Computed values

| Crystal | Symmetry | System | experimental value | Method | Remark | Result |
|---|---|---|---|---|---|---|
| Pt$_{3}$Te$_{2}$ | R32, #155 | - | - | r²SCAN+SOC | - | computed band gap E$_{g}$ 0.00 eV |
| RbPS3 | Immm | (110) surface, 16.1 Å film | - | DFT (PBEsol) | - | conduction band minimum below the vacuum level 3.39 eV |
| Cu$_{2}$SiTe$_{3}$ | Cm, #8 | - | - | DFT (PBEsol) | - | Debye temperature (elastic) 238.5 K |
| MgCd4Zn3O8 | P3m1 | neutral O interstitial, 48-atom cell, from the pure elements | - | hybrid DFT (HSE06) | doubtful: it includes the strain energy of another functional's geometry | defect formation enthalpy ΔH$_{f}$ 1.18 eV |
| Mn$_{4}$PAs$_{3}$ | Pm, #6 | - | - | DFT (r2SCAN) | doubtful | magnetization M 1.79 μB per atom |
| Dy$_{2}$O$_{2}$S | P$\bar{3}$m1, #164 | - | - | hybrid DFT (HSE06) | - | magnetization M 2.00 μB per atom |
| MoCuAl4 | I4/mmm | Ge substituting for Al, 1 in 16 | - | hybrid DFT (HSE06) | - | substitution energy 0.46 eV |
| PtAu$_{4}$Ag | Cmc2$_{1}$, #36 | neutral antisite Ag on the Pt sublattice, supercell of 36 atoms | - | DFT (r2SCAN) | - | average outward displacement of the defect's nearest neighbors 0.011 Å; maximum host-atom displacement Δr$_{max}$ 0.021 Å |
| SiSb$_{4}$Te$_{7}$ | P$\bar{3}$m1, #164 | - | - | optPBE-vdW | - | computed width of the largest electronic gap close to E$_{F}$ 0.293 eV; computed E$_{LUMO}$ − E$_{HOMO}$ 0.293 eV |
| HfTa3Nb2N6 | P3m1 | neutral N interstitial, 48-atom cell | - | BEEF-vdW | - | DOS within ~0.4 eV of E$_{F}$ 0.229 states/eV per atom |
| LaYGa$_{2}$O$_{6}$ | R32, #155 | - | - | hybrid DFT (HSE06) | - | ρ 6.770 g cm⁻³; mean NN distance 2.035 Å; unit-cell edge length a 5.473 Å; c 13.14 Å; mean La–neighbor distance (3 nearest neighbors) 2.360 Å; mean Y–neighbor distance (3 nearest neighbors) 2.238 Å |
| Ti8FeCo7 | Fd-3m | far pair | - | DFT (r2SCAN) | - | shortest Fe–Fe distance 5.173 Å |
| Sc$_{3}$Cu$_{4}$Si$_{4}$ | C2/m, #12 | - | - | hybrid DFT (HSE06) | - | DOS within ~0.4 eV of E$_{F}$ 0.179 states/eV per atom |
| Y$_{2}$GeAs | - | film with its surfaces parallel to the (010) planes, approximately 11 Å thick, indexed in the unit cell of the ordered structure | - | hybrid DFT (HSE06) | - | computed band gap E$_{g}$ 0.00 eV |
| NaFeAlH$_{6}$ | P312, #149 | neutral Na monovacancy, 72-atom host supercell, chemical potentials taken from the elemental phases | - | r²SCAN+rVV10 | doubtful: it includes the strain energy of another functional's geometry | defect formation enthalpy ΔH$_{f}$ 2.55 eV |
| K2HF | P4/mmm | Ba substituting for K (next to 4 F and 2 H), 1 in 16 | - | DFT (PBEsol) | doubtful: the moment doesn't fit the electron count, so bands are partly filled on this k-mesh | total spin moment m$_{s}$ of the cell 0.704 μ_B; largest single-site spin moment (m$_{max}$) 0.078 μ_B |
| K$_{2}$Sc$_{2}$As$_{2}$O | I4/mmm, #139 | neutral As monovacancy, supercell of 35 atoms | - | DFT (PBEsol) | - | DOS within ~0.4 eV of E$_{F}$ 0.170 states/eV per atom |
| Hf$_{2}$Pt$_{2}$AlSb | I$\bar{4}$2d, #122 | - | - | HLE16 | - | CBM effective mass 0.80 m₀ |
| CsRb$_{2}$IrO$_{4}$ | I$\bar{4}$m2, #119 | S replacing O, 1 in every 16 substituted | - | HISS | - | computed width of the largest electronic gap close to E$_{F}$ 2.093 eV; computed E$_{LUMO}$ − E$_{HOMO}$ 2.093 eV; total spin moment m$_{s}$ of the cell 8 μ_B; largest single-site spin moment (m$_{max}$) 0.843 μ_B |
| Ag$_{2}$ZnIn | I4/mmm, #139 | - | - | DFT (PBEsol) | - | DOS within ~0.2 eV of E$_{F}$ 0.276 states/eV per atom; avg. Fermi velocity v$_{F}$ 11.02 10⁵ m/s; G$_{VRH}$ 18.64 GPa; E$_{VRH}$ 52.44 GPa; elastic stiffness c11 108.2 GPa; elastic stiffness c12 89.97 GPa |
| Sn$_{5}$Si$_{2}$Ge$_{7}$ | R3m, #160 | - | - | r²SCAN+D3(BJ)-ATM | - | DOS within ~0.4 eV of E$_{F}$ 0.070 states/eV per atom |
| HgBi2 | P-3m1 | (10-10) surface, 3.9 Å film | - | DFT (r2SCAN) | - | WF 4.29 eV |
| CoPt | P$\bar{3}$m1, #164 | - | CoPt (phase not stated): Young's modulus = 196.13 GPa (tempered after quenching, partly ordered) | DFT (PBEsol) | - | DOS within ~0.2 eV of E$_{F}$ 0.711 states/eV per atom; avg. Fermi velocity v$_{F}$ 4.881 10⁵ m/s; spin polarisation of the electronic states near the Fermi level -44.43 %; G$_{VRH}$ 92.71 GPa; E$_{VRH}$ 248.3 GPa; elastic stiffness c11 466.0 GPa |
| SrMgRh$_{4}$ | F$\bar{4}$3m, #216 | Cu replacing Rh, 3.12% Cu-doped | - | HSE12 | doubtful: the average over energy may be far from the value at the Fermi level itself, and can even change the other way | DOS within ~0.4 eV of E$_{F}$ 0.443 states/eV per atom |